DFT results

According to SCAN, ordered Zn0.5Hg0.5Te (space group P-4m2, #115) (remark: doubtful: it includes the strain energy of another functional's geometry) has a mixing energy relative to HgTe and ZnTe in the F-43m structure of 11.91 meV atom⁻¹.